First-principles data

Within DFT-PBEsol, Pb4SnSe2Te3 (R-3m) (biaxially strained by +2.25% in the (0001) plane, cell otherwise fixed) is found to have a calculated smallest direct gap of 0.373 eV.

Within optB86b-vdW, CsPbBr3 (P4/mbm) (-3% uniaxial strain along [001]) is found to have a calculated smallest direct gap of 1.858 eV.

Within DFT-HSE06, BeCd2Te3 (Cmc21) is found to have a calculated smallest direct gap of 2.254 eV and a median energy of the optical transitions of 5.167 eV.

Within DFT-r2SCAN, BaCaMg4As4 (Cmme) is found to have a calculated smallest direct gap of 1.107 eV.

Within HSE06+D3(BJ), C2H2N6O4 (P21/c) (pressurized to 6 GPa) is found to have a calculated smallest direct gap of 4.619 eV.

MgAl2ZrO6 (P-3m1) was studied in DFT-HSE06, where its calculated smallest direct gap equals 3.225 eV.

Ag3LaGa2O6 (C2/m) (+2% uniaxial deformation along [100]) was studied in DFT-PBEsol, where its calculated smallest direct gap equals 1.027 eV.

RbBiCl6 (R-3m) was studied in GW (G0W0@HSE06), where its calculated smallest direct gap equals 3.573 eV.

Within r²SCAN0, Cd2Al2Se3Te2 (P-3m1) (+3% biaxial strain in the (0001) plane, other dimensions held) is found to have a calculated smallest direct gap of 2.866 eV.

Within DFT-HSE06, Zr3GeO8 (I-42m) is found to have a calculated smallest direct gap of 5.981 eV and a hole mass (harmonic mean over directions) of 1.911 m_e.

C4H8N3O4As (P1) (at 0.5 GPa) was studied in DSH, where its calculated smallest direct gap equals 6.498 eV.

Within DFT-HSE06, Mg2SbAs3 (Cmc21) (at 1 GPa) is found to have a calculated smallest direct gap of 1.423 eV.